Task: estimate the ωB97M-V//ωB97X-D3(BJ) result for the gas-phase dissociation LaCp⁻ → La⁻ + Cp (remark: not checked against measurements; an atom's spin-orbit lowering may be too small).
Answer: 0 K dissociation energy 4.43 eV

Task: estimate the ωB97M-V//ωB97X-D3(BJ) result for the gas-phase dissociation PtS2⁻ → PtS + S⁻ (remark: not checked against measurements; spin-contaminated).
Answer: 0 K dissociation energy 4.29 eV

Q: What does ωB97M-V//ωB97X-D3(BJ) give for the gas-phase dissociation i-C3F7I⁻ → CF3CFICF2⁻ (as loosely held pieces) + F (parent molecule: heptafluoro-2-iodopropane) (remark: not checked against measurements)?
A: The 0 K dissociation energy is 3.39 eV.

Q: What does ωB97M-V//ωB97X-D3(BJ) give for the gas-phase dissociation MnOBr⁺ (rearranged) → MnBr⁺ + O (remark: not checked against measurements)?
A: The 0 K dissociation energy is 2.22 eV.

Q: What does ωB97M-V//ωB97X-D3(BJ) give for the gas-phase dissociation CF3CF2CH3⁻ (much stretched) → CH3CF2⁻ + CF3 (parent molecule: 1,1,1,2,2-pentafluoropropane) (remark: not checked against measurements; the ion is at best metastable)?
A: The 0 K dissociation energy is 2.49 eV.

Task: estimate the ωB97M-V//ωB97X-D3(BJ) result for the gas-phase fragmentation of WO$_2$(NH$_2$)$_2$⁺ to O⁺ and neutral WO(NH$_2$)$_2$ (remark: not checked against measurements).
Answer: 0 K dissociation energy 10.90 eV

Q: What does ωB97M-V//ωB97X-D3(BJ) give for anion dissociation (BCl$_3$(PH$_3$)⁻ → BCl$_2$(PH$_3$) + Cl⁻, gas phase) (remark: not checked against measurements)?
A: The 0 K dissociation energy is 1.48 eV.

Q: What does ωB97M-V//ωB97X-D3(BJ) give for the splitting of RuCl2(OH)⁺ in vacuum into neutral RuCl2 and the OH cation (remark: not checked against measurements)?
A: The 0 K dissociation energy is 6.10 eV.

Q: What does ωB97M-V//ωB97X-D3(BJ) give for the gas-phase dissociation InMe(tBu)⁻ → In(tBu)⁻ + CH3 (remark: not checked against measurements)?
A: The 0 K dissociation energy is 2.29 eV.

Q: What does ωB97M-V//ωB97X-D3(BJ) give for the gas-phase dissociation Zn(OtBu)2⁻ → Zn(OtBu) + OtBu⁻ (remark: not checked against measurements)?
A: The 0 K dissociation energy is 2.37 eV.

Task: estimate the ωB97M-V//ωB97X-D3(BJ) result for removal of a neutral NO fragment from Fe(CO)(NO)⁺ in vacuum to leave Fe(CO)⁺ (remark: not checked against measurements; unsure, as CCSD(T) disagrees; a ground state's spin is unsure; spin-contaminated).
Answer: 0 K dissociation energy 1.47 eV

Task: estimate the ωB97M-V//ωB97X-D3(BJ) result for the gas-phase dissociation TiCl⁻ → Ti⁻ + Cl (remark: not checked against measurements).
Answer: 0 K dissociation energy 5.44 eV

Task: estimate the ωB97M-V//ωB97X-D3(BJ) result for the gas-phase dissociation MoO2Me⁻ → MoO2 + CH3⁻ (remark: not checked against measurements; a ground state's spin is unsure).
Answer: 0 K dissociation energy 4.93 eV

Task: estimate the ωB97M-V//ωB97X-D3(BJ) result for anion dissociation (SnF(OH)⁻ → Sn(OH) + F⁻, gas phase) (remark: not checked against measurements).
Answer: 0 K dissociation energy 2.74 eV

Q: What does ωB97M-V//ωB97X-D3(BJ) give for the gas-phase dissociation FeBr(CO)3⁻ → FeBr(CO)2⁻ + CO (remark: not checked against measurements; the double hybrid and the other functionals disagree; spin-contaminated)?
A: The 0 K dissociation energy is 1.21 eV.

Task: estimate the ωB97M-V//ωB97X-D3(BJ) result for the gas-phase fragmentation of TeHI⁺ to H⁺ and neutral TeI (remark: not checked against measurements).
Answer: 0 K dissociation energy 7.42 eV

Q: What does ωB97M-V//ωB97X-D3(BJ) give for SO$_2$⁻ formation by gas-phase elimination of atomic O from SO$_3$⁻ (remark: not checked against measurements)?
A: The 0 K dissociation energy is 4.47 eV.

Q: What does ωB97M-V//ωB97X-D3(BJ) give for the gas-phase dissociation BEtCl2⁻ → BEtCl + Cl⁻ (remark: not checked against measurements; the ion is at best metastable)?
A: The 0 K dissociation energy is 1.69 eV.

Task: estimate the ωB97M-V//ωB97X-D3(BJ) result for the gas-phase dissociation CH2=C=O⁺ → CO⁺ + CH2 (parent molecule: ketene) (remark: not checked against measurements; unsure, as CCSD(T) disagrees).
Answer: 0 K dissociation energy 8.08 eV

Task: estimate the ωB97M-V//ωB97X-D3(BJ) result for the gas-phase dissociation PMe2(SMe)⁺ → PMe2 + SMe⁺ (remark: not checked against measurements).
Answer: 0 K dissociation energy 4.33 eV

Task: estimate the ωB97M-V//ωB97X-D3(BJ) result for the gas-phase dissociation Ti(NMe2)3⁺ → Ti(NMe2)2 + NMe2⁺ (remark: not checked against measurements; a ground state's spin is unsure; the ion is taken intact, though it has a lower isomer).
Answer: 0 K dissociation energy 6.63 eV

Task: estimate the ωB97M-V//ωB97X-D3(BJ) result for the gas-phase dissociation IrF(CO)⁻ → Ir(CO) + F⁻ (remark: not checked against measurements).
Answer: 0 K dissociation energy 3.86 eV

Task: estimate the ωB97M-V//ωB97X-D3(BJ) result for WF⁺ formation from gaseous WSF⁺ by neutral loss of S (remark: not checked against measurements).
Answer: 0 K dissociation energy 5.08 eV

Task: estimate the ωB97M-V//ωB97X-D3(BJ) result for the gas-phase dissociation triaz⁻ → (CH3)2CHNN⁻ (as loosely held pieces) + NiPr (parent molecule: the neutral radical of the 1,3-diisopropyltriazenido ligand) (remark: not checked against measurements).
Answer: 0 K dissociation energy 2.91 eV

Task: estimate the ωB97M-V//ωB97X-D3(BJ) result for the gas-phase dissociation HfH(NMe2)2⁺ → Hf(NMe2)2 + H⁺ (remark: not checked against measurements).
Answer: 0 K dissociation energy 10.68 eV

Task: estimate the ωB97M-V//ωB97X-D3(BJ) result for the gas-phase dissociation MoH(CO)⁻ → Mo(CO) + H⁻ (remark: not checked against measurements; a ground state's spin is unsure).
Answer: 0 K dissociation energy 3.08 eV

Q: What does ωB97M-V//ωB97X-D3(BJ) give for the gas-phase dissociation RuCp(CO)⁺ → Ru(CO)⁺ + Cp (remark: not checked against measurements; unsure, as CCSD(T) disagrees)?
A: The 0 K dissociation energy is 4.57 eV.

Task: estimate the ωB97M-V//ωB97X-D3(BJ) result for the gas-phase dissociation RhCp(CO)(PMe3)⁻ → Rh(CO)(PMe3)⁻ + Cp (remark: not checked against measurements; the ion is at best metastable; a dipole-bound anion wouldn't show in this basis).
Answer: 0 K dissociation energy 2.67 eV

Task: estimate the ωB97M-V//ωB97X-D3(BJ) result for anion dissociation (N$_2$O⁻ → N$_2$ + O⁻, gas phase) (parent molecule: nitrous oxide) (remark: not checked against measurements; the ion is at best metastable).
Answer: 0 K dissociation energy 0.10 eV

Task: estimate the ωB97M-V//ωB97X-D3(BJ) result for the gas-phase dissociation BiMe2⁺ → BiMe⁺ + CH3 (remark: not checked against measurements).
Answer: 0 K dissociation energy 2.08 eV

Q: What does ωB97M-V//ωB97X-D3(BJ) give for CBr⁻ formation by gas-phase elimination of atomic N from BrCN⁻ (parent molecule: cyanogen bromide) (remark: not checked against measurements)?
A: The 0 K dissociation energy is 8.02 eV.

Task: estimate the ωB97M-V//ωB97X-D3(BJ) result for the gas-phase dissociation HfCl(NMe2)3⁻ → HfCl(NMe2)2 + NMe2⁻ (remark: not checked against measurements; the ion is at best metastable; a dipole-bound anion wouldn't show in this basis).
Answer: 0 K dissociation energy 3.33 eV